Compound & System & Method & Remark & Result \\
\hline
amorphous In-Ga-Zn oxide (In:Ga:Zn = 1:1:2) & Zn atom (bonded to 4 O; to 5 O without the defect; 2.32 Å from the defect) at interstitial H (charge +1; as a hydroxyl; nearest metals Zn at 2.3 Å, Zn at 2.6 Å, Zn at 2.6 Å, In at 2.7 Å and In at 2.8 Å) & r²SCAN & such values missed their lab check; a learned potential made the glass; the sign means little, as η is near 1 & quadrupole coupling C_Q of ⁶⁷Zn -30.9 MHz; field-gradient asymmetry η 0.91 \\
amorphous InGaZnO4 (cooled at 3 K/ps) & Zn atom (neighbours O at 1.92, 1.93, 2.06 and 2.18 Å; nearest metal Zn at 2.86 Å; 2.28 Å from the defect) at an O vacancy (charge +2; the missing O was bonded to 1 In, 1 Ga and 2 Zn; nearest metals Zn at 2.1 Å, In at 2.2 Å, Zn at 2.3 Å, Ga at 2.6 Å and Ga at 3.6 Å) & LAK on r²SCAN geometries & such values missed their lab check; a learned potential made the glass; includes a lasting rearrangement of the glass; the sign means little, as η is near 1 & quadrupole coupling C_Q of ⁶⁷Zn -20.0 MHz; field-gradient asymmetry η 0.92 \\
amorphous indium zinc oxide with an atomic In:Zn ratio of 1:3 & Zn atom (bonded to 4 O; 3.39 Å from the defect) at an O vacancy holding two H (charge +2; as one H on metal and a hydroxyl; the missing O was bonded to 1 In and 3 Zn; nearest metals Zn at 2.0 Å, Zn at 2.3 Å, Zn at 2.4 Å, In at 2.4 Å and Zn at 3.2 Å) & r²SCAN & such values missed their lab check; a learned potential made the glass & quadrupole coupling C_Q of ⁶⁷Zn 39.1 MHz; field-gradient asymmetry η 0.26 \\
amorphous indium gallium zinc oxide with an atomic ratio of In:Ga:Zn = 1:3:6 & Zn atom (bonded to 4 O; 2.56 Å from the defect) at an O vacancy (charge 0; the missing O was bonded to 1 Ga and 2 Zn; nearest metals Ga at 1.5 Å, Zn at 1.6 Å, Zn at 2.6 Å, Ga at 2.9 Å and Zn at 3.7 Å) & HSE06 on r²SCAN geometries & such values missed their lab check; a learned potential made the glass; includes a lasting rearrangement of the glass & quadrupole coupling C_Q of ⁶⁷Zn -34.1 MHz \\
amorphous indium gallium zinc oxide with an atomic ratio of In:Ga:Zn = 2:1:2 & Zn atom (bonded to 4 O; 3.29 Å from the defect) at an O vacancy (charge +2; the missing O was bonded to 1 In and 2 Ga; nearest metals Ga at 2.6 Å, In at 2.7 Å, Ga at 2.8 Å, Zn at 3.3 Å and Ga at 3.3 Å) & HSE06 on r²SCAN geometries & such values missed their lab check; a learned potential made the glass; the sign means little, as η is near 1 & quadrupole coupling C_Q of ⁶⁷Zn -20.2 MHz \\
amorphous indium gallium zinc oxide with an atomic ratio of In:Ga:Zn = 2:1:1 & Zn atom (bonded to 4 O; 3.68 Å from the defect) at interstitial H (charge -1; as a hydroxyl; nearest metals Zn at 2.5 Å, Zn at 2.6 Å, In at 2.6 Å, In at 2.8 Å and Ga at 2.8 Å) & r²SCAN & such values missed their lab check; a learned potential made the glass; metals trap two of the electrons, and in HSE06 such forms are almost never as stable as charge +1; includes a lasting rearrangement of the glass & quadrupole coupling C_Q of ⁶⁷Zn -14.6 MHz; field-gradient asymmetry η 0.78 \\
amorphous indium gallium zinc oxide with an atomic ratio of In:Ga:Zn = 1:1:4 & Zn atom (bonded to 4 O; 3.66 Å from the defect) at an O vacancy (charge 0; the missing O was bonded to 4 Zn; nearest metals Zn at 1.5 Å, Zn at 1.8 Å, Zn at 1.9 Å, Zn at 3.2 Å and Zn at 3.3 Å) & LAK on r²SCAN geometries & such values missed their lab check; a learned potential made the glass & quadrupole coupling C_Q of ⁶⁷Zn 11.0 MHz \\
amorphous indium zinc oxide with an atomic In:Zn ratio of 1:1 & Zn atom (bonded to 5 O; 3.99 Å from the defect) at an O vacancy holding one H (charge +1; as H on metal; the missing O was bonded to 3 In and 1 Zn; nearest metals Zn at 1.9 Å, In at 2.2 Å, In at 2.6 Å, In at 2.7 Å and Zn at 2.7 Å) & r²SCAN & such values missed their lab check; a learned potential made the glass & quadrupole coupling C_Q of ⁶⁷Zn 22.5 MHz; field-gradient asymmetry η 0.06 \\
amorphous indium gallium zinc oxide with an atomic ratio of In:Ga:Zn = 5:1:3 & Zn atom (neighbours O at 1.96, 2.09, 2.22 and 2.29 Å; H at 1.68 Å; nearest metal Zn at 2.70 Å; 1.68 Å from the defect) at interstitial H (charge -1; as H on metal; nearest metals Zn at 1.7 Å, Zn at 1.8 Å, Zn at 1.9 Å, In at 3.3 Å and In at 3.3 Å) & HSE06 on r²SCAN geometries & such values missed their lab check; a learned potential made the glass; usually not the lowest form at this charge & quadrupole coupling C_Q of ⁶⁷Zn 33.4 MHz; field-gradient asymmetry η 0.67 \\